First-principles data

bare β-Ga2O3(010), F atom (in F5W; bonded to W, and to Ga of the surface; F-W 2.28 Å, F-surface Ga 1.84 Å) of reacted WF6 (split into F5W (on Ga and O) and F (on Ga)), coverage 0.73 per nm² by r2SCAN+rVV10 (remark: the surface is metastable, as it has a lower form; other products may be lower) -> perpendicular height above the outermost heavy atom of the adsorbate-free substrate 1.6 Å
clean, dimerized Si0.5Ge0.5(100) with p(2x2) dimer buckling, Cl atom (bonded to Ta; Cl-Ta 2.25 Å) of intact adsorbed TaCl5, 0.82 nm⁻² coverage by r2SCAN+rVV10 (remark: one random arrangement of the alloy; partly dissociated, with a bond stretched by over 18%) -> perpendicular height above the outermost heavy atom of the adsorbate-free substrate 2.6 Å
bare m-ZrO2(-111) surface, F atom (bonded to W; F-W 1.85 Å) of intact adsorbed WF6, 0.75 nm⁻² coverage by r2SCAN+rVV10 (remark: at best metastable, as a reacted form is lower) -> perpendicular height above the outermost heavy atom of the adsorbate-free substrate 3.0 Å
Ru(0001) surface with a monolayer of hydrogen adsorbed at fcc hollow sites, N atom (bonded to 2 C and Si; N-C 1.48 Å, N-Si 1.77 Å) of intact adsorbed SiH2(NEt2)2, 0.63 nm⁻² coverage by r2SCAN+rVV10 (remark: at best metastable, as a reacted form is lower) -> perpendicular height above the outermost heavy atom of the adsorbate-free substrate 2.8 Å